Computed values

| compound | symmetry | functional | result |
|---|---|---|---|
| InMnTiHf | P4mm | DFT-r2SCAN | average QTAIM charge of Hf 0.90 e; average QTAIM charge of Ti 0.97 e; average QTAIM charge of Mn -0.96 e; average QTAIM charge of In -0.91 e |
| OsAc2O6 | P2_1/c | DFT-r2SCAN | average QTAIM charge of Ac 2.34 e; average QTAIM charge of Os 2.47 e; average QTAIM charge of O -1.19 e |